Computed values

Cl-covered Ge(110), reaction H(g) + Cl* → HCl(g) (abstraction by a radical) at a surface Ge atom, 1.36 nm² cell by rev-vdW-DF2//r²SCAN+rVV10 (remark: not checked against measurements; includes the strain of a crowded layer) -> adsorption energy before reaction (negative if bound) -0.18 eV, reaction energy (from the separated reactants to the separated products) -1.77 eV, reaction energy (from the separated reactants to the adsorbed products, before desorption) -2.07 eV, desorption energy of the gaseous product 0.30 eV